Calculated properties

r²SCAN+D4 gives Cd2Rb2F4BrCl [I4mm, tetragonal] an E_f of -2.3 eV atom⁻¹.
PET-OMat-S (machine-learned potential) gives Sn3Ge3SeSTe4 [Cm, monoclinic] a bulk modulus K of 29 GPa.
r²SCAN predicts that Al2NiIr2FeTi2 [P-4m2, tetragonal] has a lowest zone-center optical phonon frequency (negative if imaginary) of 122.7 cm-1.
r²SCAN predicts that AlB4N5 [I-4m2, tetragonal] has a static dielectric constant κ of 8.